tetragonal gold aluminum sulfide AuAlS₂ [I-42d] was studied in MVS, where its hole mass (harmonic mean over directions) equals 0.998 m_e.